HSE06 predicts that PtRh2 (Cmcm, orthorhombic) has an electronic density of states near the Fermi level (within about 0.2 eV) of 1.587 states/eV per atom.